Calculated properties

At the r2SCAN+SOC level, Ta<sub>2</sub>Nb<sub>4</sub>C<sub>3</sub> in Cm, monoclinic shows an electronic DOS in a window of about ±0.4 eV centered on the Fermi energy of 0.343 states/eV per atom.

At the HSE06 level, a neutral carbon vacancy (site 4 of 6) in TiHf<sub>4</sub>NbC<sub>6</sub> in P3m1, trigonal (calculated in a cell of 48 atoms) shows an electronic DOS in a window of about ±0.4 eV centered on the Fermi energy of 0.163 states/eV per atom.

At the GGA-PBEsol level, a neutral scandium antisite on the tin site in ScPt<sub>9</sub>Sn<sub>2</sub> in P4/mmm, tetragonal (calculated in a cell of 24 atoms) shows an electronic DOS in a window of about ±0.4 eV centered on the Fermi energy of 0.507 states/eV per atom.

At the GGA-PBEsol level, a palladium-on-rhodium substitution in RhSn<sub>2</sub> in I4/mcm, tetragonal (1-in-8 replacement) shows an electronic DOS in a window of about ±0.4 eV centered on the Fermi energy of 0.373 states/eV per atom.

At the HSE06 level, a substitutional rhodium impurity (11-fold site) in Ti in P6/mmm, hexagonal (1-in-36 replacement) shows an electronic DOS in a window of about ±0.4 eV centered on the Fermi energy of 0.633 states/eV per atom.

At the GGA-PBEsol level, Pd7CuP2 in Fmmm (remark: doubtful: it relaxed to a cell whose proportions differ from the given one's by over 8%) shows an electronic DOS in a window of about ±0.4 eV centered on the Fermi energy of 0.474 states/eV per atom.

At the rVV10 level, a vanadium-on-tantalum substitution (site 4 of 4) in Ta<sub>4</sub>MoS<sub>10</sub> in R3m, rhombohedral (with 8.33% vanadium) (remark: doubtful) shows an electronic DOS in a window of about ±0.4 eV centered on the Fermi energy of 0.498 states/eV per atom, a spin polarisation in the vicinity of the Fermi level of -3.56 % and a total magnetic moment per cell of 2.375 μB.

At the LDA level, L12 NbRu<sub>3</sub> shows an electronic DOS in a window of about ±0.4 eV centered on the Fermi energy of 1.115 states/eV per atom.

At the SOGGA level, NiPt3TiSi3 in Cmm2 shows an electronic DOS in a window of about ±0.4 eV centered on the Fermi energy of 0.542 states/eV per atom.

At the LDA+U level, BaMgAu<sub>2</sub>Zn<sub>2</sub> in C2/m, monoclinic shows an electronic DOS in a window of about ±0.4 eV centered on the Fermi energy of 0.480 states/eV per atom.

At the GGA-PBEsol level, a neutral tellurium vacancy in Y<sub>2</sub>Ni<sub>2</sub>Te in P-6m2, hexagonal (calculated in a cell of 35 atoms) shows an electronic DOS in a window of about ±0.4 eV centered on the Fermi energy of 0.918 states/eV per atom.

At the HSE06 level, a neutral selenium antisite on the tin site in Ag<sub>3</sub>SnSe<sub>3</sub> in R-3, rhombohedral (calculated in a cell of 28 atoms) shows an electronic DOS in a window of about ±0.4 eV centered on the Fermi energy of 0.168 states/eV per atom.

At the r2SCAN+D3(BJ)-ATM level, Pt substituting for Pd (next to 4 Cu, 4 Mg and 6 Pd) in Mg4Pd5Cu in P4/mmm (1 in 20) shows an electronic DOS in a window of about ±0.4 eV centered on the Fermi energy of 0.286 states/eV per atom.

At the rMS-RPBEl level, a zirconium-on-hafnium substitution in HfTa<sub>3</sub>C<sub>2</sub> in P-3m1, trigonal (1-in-6 replacement) shows an electronic DOS in a window of about ±0.4 eV centered on the Fermi energy of 0.506 states/eV per atom.

At the GGA-PBEsol level, a neutral platinum antisite on the phosphorus site (4-fold site) in Ca<sub>2</sub>ScPt<sub>7</sub>P<sub>3</sub> in I-4m2, tetragonal (calculated in a cell of 26 atoms) shows an electronic DOS in a window of about ±0.4 eV centered on the Fermi energy of 0.397 states/eV per atom.

At the LDA level, CuAgGe<sub>2</sub>P<sub>2</sub>S<sub>2</sub> in Pm, monoclinic shows an electronic DOS in a window of about ±0.4 eV centered on the Fermi energy of 0.157 states/eV per atom.

According to r²SCAN, a neutral scandium vacancy (6-fold site) in Sc<sub>3</sub>Ni<sub>4</sub>Ge<sub>4</sub> in Immm, orthorhombic (calculated in a cell of 33 atoms) (remark: doubtful: the average over energy may be far from the value at the Fermi level itself, and can even change the other way) has an electronic DOS in a window of about ±0.4 eV centered on the Fermi energy of 0.510 states/eV per atom.

According to BLYP, Sr4CaAl9 in R-3m has an electronic DOS in a window of about ±0.4 eV centered on the Fermi energy of 0.452 states/eV per atom.

At the rev-vdW-DF2 level, a palladium-on-copper substitution (site 2 of 2) in La<sub>2</sub>Cu<sub>3</sub>Ga in Fmmm, orthorhombic (with 8.33% palladium) shows an electronic DOS in a window of about ±0.4 eV centered on the Fermi energy of 0.811 states/eV per atom.

According to HSE06, a neutral Pt vacancy in Fe2Pt in Pnma (24-atom cell) has an electronic DOS in a window of about ±0.4 eV centered on the Fermi energy of 0.355 states/eV per atom, a spin polarisation in the vicinity of the Fermi level of -33.44 %, a total magnetic moment per cell of 53.35 μB and a largest local magnetic moment (spin contribution) of 3.430 μB.

At the TM level, a cadmium-on-niobium substitution (7-fold site) in Nb<sub>3</sub>B<sub>4</sub> in C2/m, monoclinic (1-in-15 replacement) shows an electronic DOS in a window of about ±0.4 eV centered on the Fermi energy of 0.263 states/eV per atom.

According to SOGGA11, Hf<sub>6</sub>TiN<sub>7</sub> in R-3m, rhombohedral has an electronic DOS in a window of about ±0.4 eV centered on the Fermi energy of 0.319 states/eV per atom.

According to WC, a neutral antimony vacancy (site 2 of 2) in Ca<sub>8</sub>Sb<sub>5</sub>Te in I-4, tetragonal (calculated in a cell of 28 atoms) (remark: doubtful: the average over energy may be far from the value at the Fermi level itself, and can even change the other way) has an electronic DOS in a window of about ±0.4 eV centered on the Fermi energy of 0.115 states/eV per atom.

According to r²SCAN, Ba<sub>2</sub>SrAg<sub>12</sub> in Fmmm, orthorhombic has an electronic DOS in a window of about ±0.4 eV centered on the Fermi energy of 0.315 states/eV per atom and a ΔE<sub>mix</sub> vs. I4/mmm SrAg<sub>4</sub> and I4/mmm BaAg<sub>4</sub> of 4.020 meV/atom.